crystal, space group, system, method, minimum Al-O bond distance at the defect site [Å]
cubic scandium oxide, Ia-3, "Al(Sc) defect, q = +1, point group C1", HSE06 at r2SCAN's lattice, 1.817